Calculations on the reaction Ru(hfac)2* → Ru(CF3C(O)CC(CF3)O)(hfac)* + H* on Ru(0001) (hfac: hexafluoroacetylacetonate) with optB88-vdW//rev-vdW-DF2 (remark: the same calculation in rev-vdW-DF2 missed its lab check) yield an activation energy from the adsorbed reactant of 1.39 eV.

Calculations on the reaction SiH3N(CH3)2* → N(CH3)2* + SiH3* on Si-terminated tetragonal MoSi2(112) precovered with 12.1 O per nm² (slab area 1.24 × 10⁻¹⁴ cm² per cell) with rev-vdW-DF2 (remark: this method missed its lab check on clean surfaces' barriers; the surface itself rearranges; the layer has a lower arrangement that the search missed; may include a further rebuilding of the surface) yield an activation energy from the adsorbed reactant of 1.34 eV.

With optB88-vdW//rev-vdW-DF2, we obtain for the dissociation of adsorbed RhF3 into adsorbed RhF2 and F on Rh(111) (remark: the same calculation in rev-vdW-DF2 missed its lab check; the saddle is mainly another motion than the bond's breaking) an activation energy from the adsorbed reactant of 0.46 eV.

Calculations on the adsorbed-state dissociation Ni(CH3NC(CH3)NCH2)* → Ni* + CH3NC(CH3)NCH2* on NiAl(110) terminated by both Al and Ni with rev-vdW-DF2 (remark: this method missed its lab check) yield an activation energy from the adsorbed reactant of 0.52 eV.

With rev-vdW-DF2, we obtain for the surface reaction Al(CH3)ClF_ads → Al(CH3)Cl_ads + F_ads on RhAl(110), Al/Rh termination (remark: this method missed its lab check) an activation energy from the adsorbed reactant of 0.77 eV and a transition-state level on the energy profile, with the gas-phase reactant as zero of -1.13 eV.

Calculations on the reaction Al(CH3CH(CH2)CH3)I* → AlI* + CH3CH(CH2)CH3* on Al-terminated θ-CuAl2(001) with RPBE//rev-vdW-DF2 yield an activation energy from the adsorbed reactant of 0.62 eV.

With optB88-vdW//rev-vdW-DF2, we obtain for the surface reaction CH2OH_ads → HCHO_ads + H_ads on Al3Sc(111), Al/Sc termination (remark: the same calculation in rev-vdW-DF2 missed its lab check) an activation energy from the adsorbed reactant of 0.60 eV.

With RPBE//rev-vdW-DF2, we obtain for the carbon-depositing step CC(C)NH2* → CCNH2* + C* on the (0001) face of cobalt an activation energy from the adsorbed reactant of 1.22 eV.

With optB88-vdW//rev-vdW-DF2, we obtain for cyclo[C(CH2CH3)(SiI)CHCHCHCH]* -> cyclo[C(CH2CH3)(Si)CHCHCHCH]* + I* on Si-terminated NiSi2(111) (remark: the same calculation in rev-vdW-DF2 missed its lab check) an activation energy from the adsorbed reactant of 0.15 eV.

Calculations on SiH2F(ads) → SiHF(ads) + H(ads) on Si-terminated RhSi(011) (MnP type, axes b < a < c) with rev-vdW-DF2 (remark: this method missed its lab check; the saddle is mainly another motion than the bond's breaking) yield an activation energy from the adsorbed reactant of 0.17 eV.

Calculations on W(CH3)2(CH)* → W(CH3)2* + CH* on W(110) with RPBE//rev-vdW-DF2 (remark: the saddle has no imaginary mode on a rigid slab; the barrier may be too low, as DFT didn't follow the whole path) yield an activation energy from the adsorbed reactant of 0.51 eV.

With RPBE//rev-vdW-DF2, we obtain for the dissociation of Mo(NH2)Br4* into MoBr4* and NH2* on Mo/N-terminated β-Mo2N(001) an activation energy from the adsorbed reactant of 0.93 eV.

With optB88-vdW//rev-vdW-DF2, we obtain for Ta(NH2)F5* decomposition to TaF5* and NH2* over the N-terminated (10-11) facet of epsilon-TaN (remark: the same calculation in rev-vdW-DF2 missed its lab check; a bond is so stretched that an adsorbate may be little more than its pieces; the barrier may be far too high, as the path may not begin at the reactant's lowest pose) an activation energy from the adsorbed reactant of 0.97 eV.

Calculations on *SiHN(CH3)2 → *SiN(CH3)2 + *H on Mo3Si(110) (Si-terminated) with RPBE//rev-vdW-DF2 (remark: the top lies below the separated reactants or products) yield an activation energy from the adsorbed reactant of -0.13 eV.

With RPBE//rev-vdW-DF2, we obtain for cyclo[CH(SiI3)CHCHCHCH]* -> cyclo[CH(SiI2)CHCHCHCH]* + I* on Si-terminated TaSi2(10-12) (remark: the reactant is unbound in this method, so this means little) an activation energy from the adsorbed reactant of 1.28 eV.

Calculations on the dissociation of adsorbed CCHCHCCCHO into adsorbed CCHCHCCCO and H on Ir(211) with RPBE//rev-vdW-DF2 yield an activation energy from the adsorbed reactant of 0.66 eV.

Calculations on the surface reaction CH3CH2CHC_ads → CH3CHCHC_ads + H_ads on CoSi(100), Co/Si termination with optB88-vdW//rev-vdW-DF2 (remark: the same calculation in rev-vdW-DF2 missed its lab check) yield an activation energy from the adsorbed reactant of 0.62 eV.

Calculations on the reaction HfI* → Hf* + I* on Si-terminated HfSi(210) (axes b < c < a) with r2SCAN+rVV10//rev-vdW-DF2 (remark: the same calculation in rev-vdW-DF2 missed its lab check; the top lies below the separated reactants or products) yield an activation energy from the adsorbed reactant of 1.00 eV.

With optB88-vdW//rev-vdW-DF2, we obtain for the reaction Mo(CH3NCH2)(N(CH3)2)* → Mo(N(CH3)2)* + CH3NCH2* on Mo(110) (remark: the same calculation in rev-vdW-DF2 missed its lab check) an activation energy from the adsorbed reactant of 0.95 eV.

Calculations on Al(CH3)2BrCl(ads) → Al(CH3)2Cl(ads) + Br(ads) on Al-terminated γ-TiAl(110) with r2SCAN+rVV10//rev-vdW-DF2 (remark: the same calculation in rev-vdW-DF2 missed its lab check; the slab's lower magnetic state isn't used) yield an activation energy from the adsorbed reactant of 0.56 eV.

With RPBE//rev-vdW-DF2, we obtain for CH2CCC* dissociation into CH2C* and C2* on the Ni/Si-terminated NiSi(111) surface (remark: the surface itself rearranges; the barrier may be far too high, as the path may not begin at the reactant's lowest pose) an activation energy from the adsorbed reactant of 1.79 eV.

With optB88-vdW//rev-vdW-DF2, we obtain for dissociation of adsorbed CHNH2 into CNH2* and H* on Si-terminated C54 TiSi2(111) (remark: the same calculation in rev-vdW-DF2 missed its lab check) an activation energy from the adsorbed reactant of 0.88 eV.

Calculations on *CH3C(CH2)CH2 → *CH3C(CH)CH2 + *H on Al3Ta(110) (Al-terminated) with optB88-vdW//rev-vdW-DF2 (remark: the same calculation in rev-vdW-DF2 missed its lab check) yield an activation energy from the adsorbed reactant of 1.47 eV.

With optB88-vdW//rev-vdW-DF2, we obtain for *AlF2 → *AlF + *F on Al3Ti(110) (Al-terminated) (remark: the same calculation in rev-vdW-DF2 missed its lab check) an activation energy from the adsorbed reactant of 0.60 eV.

With RPBE//rev-vdW-DF2, we obtain for Al(N(CH3)2)Cl2* decomposition to Al(N(CH3)2)Cl* + Cl* over the Al/Co-terminated (110) surface of CoAl an activation energy from the adsorbed reactant of 0.06 eV and a transition-state level on the energy profile, with the gas-phase reactant as zero of -0.88 eV.

With optB88-vdW//rev-vdW-DF2, we obtain for the reaction CH3C(N)CHO* → CH3C(CH)N* + O* on Cu(111) (remark: the same calculation in rev-vdW-DF2 missed its lab check) an activation energy from the adsorbed reactant of 2.08 eV.

With optB88-vdW//rev-vdW-DF2, we obtain for the elementary step H2O* → OH* + H* on the Ru/Si-terminated (110) surface of RuSi in the CsCl structure type (remark: the same calculation in rev-vdW-DF2 missed its lab check) an activation energy from the adsorbed reactant of 0.78 eV and a transition-state level on the energy profile, with the gas-phase reactant as zero of 0.35 eV.

With rev-vdW-DF2, we obtain for the reaction SiFCH3* → CH3* + SiF* on Si-terminated NbSi2(10-12) (remark: this method missed its lab check) an activation energy from the adsorbed reactant of 0.83 eV.

Calculations on the splitting of surface-bound CCHCCHC into surface-bound CCHC and CHC on the Si-terminated (210) face of TiSi (b shortest, a longest) with r2SCAN+rVV10//rev-vdW-DF2 (remark: the same calculation in rev-vdW-DF2 missed its lab check; the barrier may be too low, as DFT didn't follow the whole path) yield an activation energy from the adsorbed reactant of 1.31 eV.

Calculations on the surface reaction HN(CH3)2_ads → N(CH3)2_ads + H_ads on TiN(100), N/Ti termination with optB88-vdW//rev-vdW-DF2 (remark: the same calculation in rev-vdW-DF2 missed its lab check) yield an activation energy from the adsorbed reactant of 1.15 eV and a transition-state level on the energy profile, with the gas-phase reactant as zero of 0.02 eV.

Calculations on the splitting of surface-bound SiHCl3 into adsorbed SiCl3 and one hydrogen adatom on the silicon-terminated (111) face of CoSi2 precovered with 9.0 chlorine atoms per square nanometer (slab area 1.12 × 10⁻¹⁴ cm² per cell) with rev-vdW-DF2 (remark: this method missed its lab check on clean surfaces' barriers; the surface itself rearranges; the barrier may be too high, as the path starts above the reactants' lowest state; the layer rearranges into a higher form than its reference, and a lower one may exist; may include a further rebuilding of the surface) yield an activation energy from the adsorbed reactant of 2.66 eV.

Calculations on the decomposition of surface-bound Al(CH3)F to surface-bound AlF and CH3 on aluminum-terminated RuAl(100) with rev-vdW-DF2 (remark: this method missed its lab check) yield an activation energy from the adsorbed reactant of 0.60 eV.